Calculated properties

tetragonal TaPtZn<sub>2</sub> intermetallic (space group P4mm, no. 99), (110) facet, film 6.0 angstroms in thickness by r²SCAN+rVV10+SOC -> surface energy per unit area 2.1 J/m^2
(11-20) RbLi2InCl6 surface (space group R-3), film thickness 12.7 Å by mBEEF (remark: doubtful: it includes the strain energy of another functional's geometry) -> surface energy per unit area 0.2 J/m^2
hexagonal Ir<sub>3</sub>Rh intermetallic (space group P6<sub>3</sub>/mmc, no. 194), (0001) facet, film 4.4 angstroms in thickness by r2SCAN meta-GGA -> surface energy per unit area 2.3 J/m^2
CoGe2 (space group C2/m), (100) surface, 7.2 Å film by HISS (remark: doubtful: it includes the strain energy of another functional's geometry) -> surface energy per unit area 1.2 J/m^2
tetragonal Ca<sub>5</sub>Mg<sub>4</sub>Y intermetallic (space group P4/mmm, no. 123), (101) facet, film 7.6 angstroms in thickness by GGA-PBEsol -> surface energy per unit area 0.7 J/m^2
tetragonal CaRuRhC<sub>2</sub> (calcium ruthenium rhodium carbide) (space group I-4m2, no. 119), (100) facet, film 3.7 angstroms in thickness by PET-OMAD-S (machine-learned potential) -> surface energy per unit area 1.5 J/m^2
monoclinic Zr<sub>2</sub>Ti<sub>3</sub>RuN<sub>6</sub> (zirconium titanium ruthenium nitride) (space group C2/m, no. 12), (010) facet, film 13.8 angstroms in thickness by PET-OMat-S (machine-learned potential) -> surface energy per unit area 2.2 J/m^2
monoclinic In<sub>2</sub>AlAs<sub>2</sub>Sb (010) surface (space group Cm, no. 8), film 4.3 angstroms in thickness by HSE06 hybrid DFT -> surface energy per unit area 0.4 J/m^2
tetragonal Ba<sub>2</sub>Rh intermetallic (space group P4<sub>2</sub>/mnm, no. 136), (110) facet, film 10.1 angstroms in thickness by r²SCAN+SOC -> surface energy per unit area 0.3 J/m^2
trigonal Nb<sub>4</sub>Mo<sub>3</sub>Ru<sub>2</sub> intermetallic (space group P-3m1, no. 164), (0001) facet, film 8.2 angstroms in thickness by GGA-PBEsol -> surface energy per unit area 3.6 J/m^2
α-CTa2 (space group P-3m1), (11-20) surface, 7.7 Å film by rev-vdW-DF2 (remark: doubtful: it includes the strain energy of another functional's geometry) -> surface energy per unit area 3.9 J/m^2
orthorhombic HfV<sub>2</sub>P (hafnium vanadium phosphide) (space group Cmcm, no. 63), (100) facet, film 8.3 angstroms in thickness by r²SCAN+D3(BJ)-ATM (remark: doubtful: it includes the strain energy of another functional's geometry) -> surface energy per unit area 3.0 J/m^2
trigonal Ba<sub>6</sub>NiCu intermetallic (space group P-31c, no. 163), (11-20) facet, film 7.6 angstroms in thickness by HSE12 (remark: doubtful: it includes the strain energy of another functional's geometry) -> surface energy per unit area 0.4 J/m^2
layered perovskite K<sub>2</sub>NiF<sub>4</sub> (001) surface, film 19.4 angstroms in thickness by r2SCAN meta-GGA (remark: not the ground state) -> surface energy per unit area 0.2 J/m^2
orthorhombic Nb<sub>4</sub>Pt intermetallic (space group Fmmm, no. 69), (100) facet, film 6.9 angstroms in thickness by r2SCAN meta-GGA -> surface energy per unit area 2.6 J/m^2
tetragonal AuInTe<sub>2</sub> (gold indium telluride) (space group I-42m, no. 121), (001) facet, film 20.7 angstroms in thickness by r2SCAN meta-GGA -> surface energy per unit area 0.1 J/m^2
RuCoNiAl (space group I-4m2), (100) surface, 3.6 Å film by GGA-PBEsol -> surface energy per unit area 2.4 J/m^2
monoclinic PdAuSn<sub>6</sub>Sb<sub>2</sub> (palladium gold tin antimonide) (space group C2, no. 5), (100) facet, film 5.8 angstroms in thickness by r2SCAN meta-GGA (remark: doubtful: the cells may differ in a second way, such as a distortion that only some of them made, so their differences needn't come from the stated change) -> surface energy per unit area 0.4 J/m^2
tetragonal Hg<sub>3</sub>ZnSe<sub>4</sub> (mercury zinc selenide) (space group I-42m, no. 121), (100) facet, film 9.0 angstroms in thickness by GGA-PBEsol -> surface energy per unit area 0.5 J/m^2
rhombohedral Y<sub>2</sub>SiSe (11-20) surface (space group R-3m, no. 166), film 6.1 angstroms in thickness by GGA-PBEsol -> surface energy per unit area 1.4 J/m^2
tetragonal Ag<sub>4</sub>Zn<sub>3</sub> intermetallic (space group I4/mmm, no. 139), (100) facet, film 4.6 angstroms in thickness by GGA-PBEsol -> surface energy per unit area 1.2 J/m^2
monoclinic CoCu<sub>4</sub>Al<sub>5</sub> intermetallic (space group C2/m, no. 12), (010) facet, film 8.0 angstroms in thickness by GGA-PBEsol -> surface energy per unit area 1.7 J/m^2
cubic SnSSe (110) surface (space group F-43m, no. 216), film 9.4 angstroms in thickness by r²SCAN+D3(BJ) (remark: doubtful: it includes the strain energy of another functional's geometry) -> surface energy per unit area 0.6 J/m^2
rhombohedral In<sub>3</sub>AlP<sub>4</sub> (indium aluminum phosphide) (space group R-3m, no. 166), (11-20) facet, film 9.5 angstroms in thickness by PET-OMAD-S (machine-learned potential) -> surface energy per unit area 0.7 J/m^2
monoclinic Co<sub>2</sub>Pt<sub>5</sub>Ni<sub>3</sub> intermetallic (space group C2/m, no. 12), (100) facet, film 12.2 angstroms in thickness by EAM (force field) -> surface energy per unit area 2.7 J/m^2
trigonal Pb<sub>3</sub>Sn<sub>3</sub>S<sub>2</sub>Se<sub>4</sub> (10-10) surface (space group P-3m1, no. 164), film 7.3 angstroms in thickness by r2SCAN meta-GGA -> surface energy per unit area 0.3 J/m^2
hexagonal HfCo<sub>6</sub>Si<sub>6</sub> (hafnium cobalt silicide) (space group P6/mmm, no. 191), (10-11) facet, film 7.3 angstroms in thickness by HSE06 hybrid DFT (remark: doubtful: it includes the strain energy of another functional's geometry) -> surface energy per unit area 2.3 J/m^2
orthorhombic WTiSi<sub>2</sub> (tungsten titanium silicide) (space group Pmn2<sub>1</sub>, no. 31), (100) facet, film 6.0 angstroms in thickness by DFT-LDA (remark: doubtful: it includes the strain energy of another functional's geometry) -> surface energy per unit area 2.2 J/m^2
tetragonal U<sub>3</sub>Si (101) surface, film 4.8 angstroms in thickness by GGA-PBEsol -> surface energy per unit area 1.9 J/m^2
tetragonal LaNi<sub>2</sub>BiAs (lanthanum nickel bismuth arsenide) (space group P4/nmm, no. 129), (100) facet, film 6.6 angstroms in thickness by HSE06 hybrid DFT (remark: doubtful: it includes the strain energy of another functional's geometry) -> surface energy per unit area 0.9 J/m^2
tetragonal PtTe (platinum telluride) (space group P4<sub>2</sub>/mmc, no. 131), (101) facet, film 3.4 angstroms in thickness by GGA-PBEsol -> surface energy per unit area 0.8 J/m^2
tetragonal BaHAt (100) surface (space group P4/nmm, no. 129), film 11.8 angstroms in thickness by HSE06 hybrid DFT -> surface energy per unit area 0.3 J/m^2